- Cs2H2O14P4Si (001) (space group P-1), outermost layer Cs, subsurface O and O, from the bulk band edges: r²SCAN EA 0.27 eV
- C16H10AgClN2O4 (10-2) (space group Pc), outermost layer 2 O, subsurface AgHCl, from the bulk band edges: r2SCAN+rVV10 EA 4.96 eV